Calculated properties

a regular As-As bond with added 2 F near the interface of Al2O3 on As-terminated In0.5Ga0.5As(001), 1.2 Å into the In0.5Ga0.5As from interface 1, the upper As-terminated (001) face of In0.5Ga0.5As against Al2O3 by HSE06 (remark: one site in one model; shallow levels aren't counted; the passivant doesn't stay bonded at the defect; the defect moves or rebonds away from this site; includes a wider rearrangement of the stack) -> q (E_VBM ≤ E_F ≤ E_CBM, In0.5Ga0.5As) 0.00 e
V_As+F defect near the interface of a pseudomorphic In0.5Ga0.5As film on InP(001), 0.8 Å into the In0.5Ga0.5As from interface 1 by r²SCAN (remark: one site in one model; shallow levels aren't counted; its depth differs with its charge) -> q (E_VBM ≤ E_F ≤ E_CBM, In0.5Ga0.5As) 0.00 e